DFT results

[r2SCAN meta-GGA] Tl2BiW3O12 (space group R-3m): zz component of the Tl electric-field-gradient tensor in its principal axis system = 1.85 ×10²¹ V/m², asymmetry parameter η of the Tl EFG tensor = 0.00, zz component of the Bi electric-field-gradient tensor in its principal axis system = -1.72 ×10²¹ V/m², asymmetry parameter η of the Bi EFG tensor = 0.00, Bi NQCC (absolute value) = 17.5 MHz, maximum bismuth nuclear quadrupole resonance (NQR) frequency = 2.92 MHz
[r2SCAN meta-GGA] ZnAlB (space group P3m1): g(E_F) = 0.18 per eV per atom
[r²SCAN+U] Co2Te3O8 (space group C2/c): second-order elastic constant C46 = 0.8 GPa
[r2SCAN meta-GGA] Zr2MoGa (space group P4/mmm): interband contribution to ε_2 at 3 eV = 24, interband contribution to ε_2 at 5 eV = 10